r²SCAN+U+rVV10 gives thallium manganese bromide (Tl6Mn3Br14) [P1] a formation energy of -0.96 eV per atom.
r2SCAN gives SrEuCmNbO6 [P-1] a formation energy of -3.26 eV per atom.